DFT results

DFT (r2SCAN) run on Cu2Al3 (space group P-3m1, trigonal), off-center Cl on the Al site, Al (1a) site (remark: not checked against measurements) finished: formation energy relative to the most stable Cl site in the extreme Cu-rich limit, where a native defect has zero formation energy = 0.49 eV, formation energy relative to the most stable Cl site in the extreme Al-rich limit, where a native defect has zero formation energy = 1.12 eV, formation energy relative to the most stable Cl site, at the midpoint of the chemical potential range = 0.73 eV
scalar-relativistic Hartree-Fock run on isolated system of one neutral fluorine atom and one neutral barium atom, lowest-lying state found, central collision (b = 0), energy in the centre-of-mass frame (remark: not checked against measurements) finished: closest-approach distance at 1000 eV = 0.4944 Å, closest-approach distance at 3000 eV = 0.3269 Å
r2SCAN+rVV10 run on one Mo atom on free-standing monolayer 1H-MoS2 with one S vacancy in the upper face, at 4% biaxial tension, at the transition state for passing through (remark: the top is a crossing of two electronic states; a lower path may be missing) finished: z − z_mid, with z_mid the mid-plane of the sheet = -1.10 Å, Bader partial charge of molybdenum = 0.98 e, m_Hirshfeld(Mo) = 0.56 μ_B, total spin magnetic moment = 2 μ_B, nearest-neighbor Mo–S distance = 2.30 Å, minimum Mo-Mo distance = 2.37 Å
BEEF-vdW on rescaled rev-vdW-DF2 geometries run on Al-terminated Al3Ta(110) surface with one Al atom at 1.1 Å depth replaced by Mg (remark: the same calculation in rev-vdW-DF2 missed its lab check on pure metals) finished: E_sub (Mg replacing Al, solid Mg and Al as references) = 0.90 eV, ΔE_seg (this site minus the equivalent site at 4.0 Å depth) = -0.06 eV
PBE0-D3(BJ) on r2SCAN+rVV10 geometries run on amorphous hydrogenated silicon carbonitride (a-SiCN:H) containing 21 at.% hydrogen (Si46N32C26H28 model), reaction Si-H + H2O → Si-OH + H2 of one molecule with one Si-H bond, average of 3 typical bonds (remark: the same calculation in r2SCAN+rVV10 missed its lab check on reaction energies; the glass is a bond-switching model; this glass's gap and easiest reactions may be those of defects; many such bonds gave no path) finished: ΔE_rxn (vs. free molecule + empty glass, by-product removed to the gas phase, negative = favourable) = -0.74 eV
rev-vdW-DF2 run on WC-type molybdenum monophosphide (remark: not checked against measurements) finished: E_f (from solid Mo and black phosphorus) = -0.68 eV/atom
harmonic transition-state theory on rev-vdW-DF2 run on reaction Mo((CH3)3CNH)((CH3)3CN)(NH2)* → Mo((CH3)3CNH)((CH3)3CN)(NH)* + H* on Mo/N-terminated β-Mo2N(001) (remark: this method missed its lab check on barriers) finished: 300 °C reverse rate constant per site at unit coverages, log10(k/s⁻¹) = 2.2
r2SCAN+rVV10 run on H-covered 4H-SiC(0001) with one adatom bound to each topmost Si, etch step (*C)3SiH + HF(g) + HF(g) → (*C)3SiF + HF(g) + H2(g) (HF replacing H, with a second HF as the proton's relay), 0.98 nm² surface cell (remark: on the hexagonally stacked one of this polytype's two terraces; charges from the smooth valence density) finished: Bader effective charge of the reacting Si atom at the reaction's saddle point = 2.76 e
optB88-vdW//rev-vdW-DF2 run on the reaction AlH3* → AlH2* + H* on Cu(111) (remark: this method puts whole depositions too far uphill) finished: reaction energy relative to isolated adsorbed species, without coadsorbate interactions = -0.02 eV
HSE06 on r2SCAN geometries run on amorphous In-Ga-Zn oxide (In:Ga:Zn = 4:2:3), In atom (bonded to 5 O; 2.97 Å from the defect) at an O vacancy (charge 0; the missing O was bonded to 1 In, 1 Ga and 1 Zn; nearest metals Ga at 1.6 Å, Zn at 1.7 Å, In at 2.3 Å, In at 3.0 Å and Zn at 3.1 Å) (remark: such values missed their lab check, which had only other elements; a learned potential made the glass; the sign means little, as η is near 1) finished: indium-115 quadrupolar coupling C_Q = -311 MHz
DD-r2SCAN run on α-quartz GeO2 (space group P3121), B on Ge's site, in its lowest form at each charge (remark: not checked against measurements) finished: Ω_rel at q = 0 = -9.2 Å3
HSE06 at r2SCAN's lattice run on monoclinic hafnium dioxide (space group P2_1/c, monoclinic), C_O–Nb_Hf pair, charge -1, at a 4-fold site of O, C1 symmetry, local vibrational mode: the only one, mainly a stretch of Nb-C (remark: its lab check passed, but had no case like this) finished: wave number within the harmonic approximation = 933 cm⁻¹
hybrid DFT (HSE06) run on wurtzite gallium mononitride, F_N–Va_Ga pair, charge 0, spin 1/2, about C1 symmetry, nucleus: N with 4 Ga at 1.95 to 1.96 Å, 2.98 Å from the atom with the most spin finished: smallest-magnitude principal value of the ¹⁴N hyperfine tensor = 2.53 MHz, ¹⁴N principal hyperfine coupling constant (middle by magnitude) = 2.54 MHz, largest-magnitude principal value of the ¹⁴N hyperfine tensor = 8.98 MHz, core polarisation term of the ¹⁴N isotropic HFCC = -2.03 MHz
hybrid DFT (HSE06) run on Sb replacing one Ge atom in isolated 1L puckered GeS finished: favored charge state with the Fermi energy at the gap centre = 1 e, maximum stable charge state = 1 e, lowest stable charge state = -1 e
ωB97M-V/SMD//B3LYP-D4 with no outer waters run on aqueous [Ru(C2O4)(H2O)4]⁺, octahedral, doublet, ligand bound by 2 carboxyl O; ligand, in any protonation state: oxalate finished: highest occupied molecular orbital (HOMO) energy = -9.705 eV, lowest unoccupied molecular orbital (LUMO) energy (state may be diffuse) = -1.227 eV, solvation free energy (continuum model) = -541.6 kJ/mol, μ (center-of-mass origin) = 25.93 D
RPBE//rev-vdW-DF2 run on Rh (space group Fm-3m), (211) surface (remark: not checked against measurements) finished: work function Φ = 4.67 eV; vs experimental value: Rh (Fm-3m): work function = 4.58 eV (outgassed surface, thermionic emission)
DFT (r2SCAN) run on amorphous multicomponent oxide with In, Ga and Zn cations in a mole ratio of 5:1:3, Zn atom (bonded to 4 O; 3.87 Å from the defect) at an O vacancy holding one H (charge +1; as H on metal; the missing O was bonded to 2 In and 1 Zn; nearest metals In at 2.1 Å, In at 2.1 Å, Zn at 2.2 Å, In at 3.2 Å and Zn at 3.2 Å) (remark: not checked against measurements; a learned potential made the glass; without the cell's charged background, about 0.2 eV higher per unit of positive charge; with the core hole its sign may differ) finished: initial-state Zn 1s core-level shift (CLS) from the mean Zn binding energy in the defect-free film = 0.31 eV, initial-state Zn 1s core-level binding energy shift relative to the same atom in the defect-free structure = 0.07 eV
ωB97M-V//ωB97X-D3(BJ) run on gas-phase dissociation Al(MeCp)Me2 → AlMe2 + MeCp (remark: not checked against measurements) finished: bond cleavage energy at 0 K = 3.47 eV
ωB97M-V//ωB97X-D3(BJ) run on the gas-phase dissociative ionization e⁻ + Zr(MeCp)2Me(OMe) → Zr(MeCp)2Me + OCH3⁺ (rearranged) + 2 e⁻ (remark: not checked against measurements) finished: thermochemical threshold Eth(0 K) = 11.50 eV
optB88-vdW//rev-vdW-DF2 run on the reaction CH3CH2CH3* → CH3CH2CH2* + H* on Si-terminated C54-TiSi2(111) (remark: the same calculation in rev-vdW-DF2 missed its lab check) finished: forward barrier Ea,fwd, referenced to the adsorbed reactant = 1.51 eV, transition-state energy referenced to the vapor-phase reactant = 1.14 eV
r2SCAN-D4/SMD//B3LYP-D4 with 12 explicit outer waters run on H⁺ release from [La(H2PO4)(H2O)8]²⁺ yielding [La(HPO4)(H2O)7]⁺ + H2O in water, ligand, in any protonation state: phosphate (remark: the same calculation in ωB97M-V/SMD missed its lab check; the method's mean absolute error on like measurements is 2.6 log units) finished: negative base-10 logarithm of the acid dissociation constant at 25 °C = 1.4
r2SCAN+rVV10 run on initially bare Si0.5Ge0.5(100), with buckled dimers (p(2×2)), after adsorbing 4.9 Br per nm², 1.23 nm² surface cell (remark: one random arrangement of the alloy; this method missed its lab check on level shifts) finished: Ev of the slab's upper half relative to E_vac = -5.91 eV, conduction band minimum of the slab's upper half relative to vacuum = -5.27 eV
rev-vdW-DF2//r2SCAN+rVV10 run on SiH2(NMe2)2 adsorbed on bare Ge(100), with buckled dimers (p(2×2)), associative (non-dissociative) adsorption at 0.78 nm⁻² (remark: the same calculation in r2SCAN+rVV10 missed its lab check) finished: E_slab+ads − E_slab − E_ads,free = -1.26 eV
RPBE on r2SCAN geometries run on Sn atom occupying an Ti site in amorphous Ti42Si8N50, averaged over sites (remark: not checked against measurements; a learned potential made the glass; some hops differ from the host atom's; sites were chosen for an easy hop of the host's atom) finished: Eb(solute–V_Ti), neighbouring pair, positive for attraction = 0.59 eV
HSE06 + Boltzmann transport with a constant mean free path run on Lu7Te (space group Cmcm, orthorhombic), relaxed using the r2SCAN functional, a the shortest axis and c the longest (remark: the same calculation in r2SCAN missed its lab check; a lower, magnetic state may exist; so anisotropic that a polycrystal's value can lie far from the mean) finished: ordinary Hall effect (OHE) coefficient in a weak a-axis magnetic field at 295 K (negative for electrons) = -2.37 ×10⁻¹⁰ m³/C, 295 K ordinary Hall coeff. (low field, B along b, − for electrons, + for holes) = -1.63 ×10⁻¹⁰ m³/C, RH (ordinary, B → 0, B ∥ c, T = 295 K, negative if electron-like) = -4.92 ×10⁻¹⁰ m³/C, directional mean of the ordinary Hall coefficient for ωcτ ≪ 1 at 295 K (RH < 0 for electrons) = -2.97 ×10⁻¹⁰ m³/C
DFT (r2SCAN) run on sapphire (aluminium oxide), point defect Li_i, charge state +1 finished: on-site IFC of Li (softest axis) = 5.9 eV/Å², intermediate principal value of the onsite force-constant tensor Φii of the lithium atom = 5.9 eV/Å², on-site force constant of Li along the stiffest direction = 17.6 eV/Å²
optB88-vdW//r2SCAN+rVV10 run on pristine Mo(110), reaction Mo(PhEt)2 → C16H19Mo* + H* (by C-H scission; Mo(PhEt)2 = bis(ethylbenzene)molybdenum) at a full inhibitor layer of ethanol (bound by EtOH → C2H5O* + ½ H2; 5.9 per nm²), less one molecule per cell,, 1.54 nm² supercell (remark: not checked against measurements; an unconfirmed saddle; the inhibitors move aside, over an unknown barrier; the reference layer relaxed to a lower form) finished: transition-state energy referenced to the reactants at infinite separation = 0.34 eV, activation barrier relative to the adsorbed state = 1.27 eV, increase in TS energy caused by the inhibitor, relative to the uninhibited surface, each at its best site = 3.20 eV
B2GP-PLYP-D3(BJ)//ωB97X-D3(BJ) run on gas-phase dissociative ionization e⁻ + GaF3(SMe2) → GaF3 + Me2S⁺ + 2 e⁻ (remark: not checked against measurements) finished: thermochemical threshold Eth(0 K) = 9.90 eV
ωB97M-V/SMD//B3LYP-D4 run on second transition state in the aqueous cleavage of the Si-Si bond of Si(SiH3)(CH3)(OH)-SiH3 (a cluster model of silicon with carbon) by OH⁻, 3 further explicit waters, etchant at 1 mol/L, associative path; at this point: Si-Si breaks finished: Si(central)–Si(leaving) Wiberg index = 0.53, central Si atomic charge (IAO) = 1.23 e, leaving-silicon IAO charge = 0.02 e
PBE0-D3(BJ)//ωB97X-D3(BJ) run on gas-phase dissociative electron attachment e⁻ + Zr(OMe)4(NH3) → Zr(OMe)4⁻ + NH3 (remark: not checked against measurements) finished: thermochemical threshold Eth(0 K) = 0.99 eV
RPBE on rescaled rev-vdW-DF2 geometries run on W substituting for one Si atom at a depth of 2.3 Å in Mo/Si-terminated tetragonal MoSi2(110) (remark: the same calculation in rev-vdW-DF2 missed its lab check on pure metals) finished: E_sub (W replacing Si, solid W and Si as references) = 2.39 eV, ΔE_seg (this site minus the equivalent site at 4.5 Å depth) = -0.79 eV
hybrid DFT (HSE06) run on zincblende aluminium arsenide (space group F-43m, cubic), point defect Ge_As (remark: a charge may not be stable; not checked against measurements) finished: most positive stable charge state = 1 e